Computed values

Ta (Im-3m), randomly placed Ga atoms on Ta sites, 3.0 per 100 lattice sites; GGA-PBEsol; typical nearest-neighbor distance d(Ga–Ga) 4.73 angstrom; typical shortest Ga–Ta distance for each Ga atom 2.83 angstrom; typical nearest-neighbor distance d(Ta–Ta) 2.82 angstrom